{"formula": "Kr", "sg": "Im-3m, cubic", "xc": "r2SCAN+rVV10", "average volume per atom [Å3/atom]": 44}